{"formula": "C28H20Cl6N4", "sg": "P-1", "xc": "r2SCAN+rVV10", "electron effective mass in a direction tilted 2 degrees from the a axis [m_0]": 0.59, "effective mass of electrons at an angle of 22° to [1−1−1] [m_0]": 20, "effective mass of electrons at an angle of 9° to [01−1] [m_0]": 46}